Calculated properties

When GePb<sub>3</sub>C<sub>3</sub>Sn [#25] is calculated with MACE-MPA-0 (machine-learned potential), the average volume per atom is 21 Å³ per atom.
We ran PBEsol on Cu3Au-type Nb<sub>3</sub>Si (on the lattice of Nb3Ge) (remark: doubtful) and found that its density of states N(E) averaged over approximately E<sub>F</sub> ± 0.2 eV is 0.976 states/eV per atom and its mean magnitude of the group velocity on the Fermi surface is 2.953 10⁵ m/s.
When ZrSiGeO6 [P2] is calculated with PBE, the average volume per atom is 19 Å³ per atom.
We ran HSE06@PBE on Hg2ZnS3 [C2] and found that its computed band gap E<sub>g</sub> is 2.1 eV.
We ran PBE on BiMn<sub>2</sub>VO<sub>7</sub> [#8] (+2% biaxial strain in the (001) plane, other dimensions held) and found that its conduction-band effective mass is 0.86 m₀.
We ran PBE+U on NaFeF<sub>3</sub> [#63] (no spin) and found that its computed band gap E<sub>g</sub> is 3.5 eV.
When NbTiSi4 [F222] (on the lattice of HfTiSi4) is calculated with PBEsol, the computed band gap E<sub>g</sub> is 0.0 eV.
We ran PBE on GaAl<sub>2</sub>BSb<sub>4</sub> [#156] and found that its E<sub>form</sub> is 0.1 eV atom⁻¹.
When Heusler LiNi<sub>2</sub>Sn is calculated with r2SCAN, the density of states N(E) averaged over approximately E<sub>F</sub> ± 0.2 eV is 0.598 states/eV per atom and the mean magnitude of the group velocity on the Fermi surface is 5.460 10⁵ m/s.
We ran PBEsol on Pt2SbAs [P-6m2] (-2% biaxial strain in the (0001) plane) and found that its average volume per atom is 19 Å³ per atom.
We ran LDA on ordered PbS<sub>0.2</sub>Se<sub>0.2</sub>Te<sub>0.6</sub> [#107] (+1.6% uniaxial strain along [001], other dimensions held) and found that its computed minimum direct energy gap is 0.423 eV.
When epsilon-InSe (-0.8% biaxial strain in the (0001) plane) is calculated with PBE+D3(BJ), the average volume per atom is 29 Å³ per atom.
We ran LDA on ordered Mg<sub>0.75</sub>Cd<sub>0.25</sub>O [#221] (at 3 GPa) and found that its computed band gap E<sub>g</sub> is 1.1 eV.
When B<sub>2</sub>NP [#160] is calculated with PET-OMat-S (machine-learned potential) (remark: without LO-TO splitting), the highest phonon wavenumber at q = 0 (without LO–TO splitting) is 987 1/cm.
We ran PBE on Sr<sub>2</sub>AgO<sub>6</sub>I [#225] (remark: without LO-TO splitting) and found that its highest phonon wavenumber at q = 0 (without LO–TO splitting) is 546 1/cm.
We ran PBE on Ca2F3Cl [R3m] (at 6 GPa) and found that its conduction-band effective mass is 0.64 m₀.
We ran PBE+D3(BJ) on Au2AgIn2 [P3m1] (+4.5% biaxial strain in the (0001) plane, other dimensions held) and found that its computed band gap E<sub>g</sub> is 0.0 eV.
We ran optB88-vdW on Mn<sub>2</sub>SbBr [#156] and found that its E<sub>form</sub> is 0.0 eV atom⁻¹.
When PbZnNCl [#156] (-3% biaxial strain in the (0001) plane) is calculated with rev-vdW-DF2, the lattice constant a is 3.479 angstrom, the c-axis lattice parameter is 8.267 angstrom, the calculated density is 6.171 g cm⁻³, the average nearest-neighbor distance is 2.109 angstrom, the shortest center-to-vertex distance in the Cl coordination polyhedron is 2.424 angstrom and the longest Cl bond length in the first coordination shell is 2.424 angstrom.
We ran HSEsol on Ga<sub>2</sub>AlAsSb<sub>2</sub> [#156] and found that its computed minimum direct energy gap is 0.831 eV.
When CaHfPt<sub>2</sub> [#38] is calculated with vdW-DF-C09, the E<sub>form</sub> is -0.9 eV atom⁻¹.
When SiSn [Pmma] is calculated with SCAN, the average volume per atom is 27 Å³ per atom.
We ran PBE on ordered W<sub>0.5</sub>Mo<sub>0.5</sub>N [#25] (-3% biaxial strain in the (100) plane, other dimensions held) and found that its density of states N(E) averaged over approximately E<sub>F</sub> ± 0.2 eV is 0.495 states/eV per atom, its strain energy per atom is 55.09 meV/atom and its mean in-plane stress σ<sub>∥</sub> (positive = tensile) is -30.89 GPa.
When BiAlSb2Te6 [R3m] (+0.8% biaxial strain in the (0001) plane) is calculated with r2SCAN+D3(BJ) (remark: doubtful: the gap is so narrow that the bands may be crossed or inverted), the computed band gap E<sub>g</sub> is 0.1 eV.